Crystal	System	Method	Remark	C 1s binding energy (referenced to the vacuum level of the adsorbate-free surface, calibrated to one measured line) [eV]
a-SiO2 (4.1 OH/nm²)	C atom (in C3H8HfN; bonded to 3 H and N) of the adsorbed product of the step O-H* + (O)2Hf(NEtMe)2* → (O)3Hf(NEtMe)* + HNEtMe (earlier: Hf(NEtMe)4 binds at O-H and loses NEtMe as HNEtMe, then the grafted group loses NEtMe as HNEtMe to another O-H), areal coverage of 0.69 per square nanometer	r2SCAN ΔSCF on r2SCAN+rVV10 geometries	its lab check passed, but had no case like this; one small patch, and a learned potential made the glass; the surface is metastable, as it has a lower form; the product may have lower forms	291.32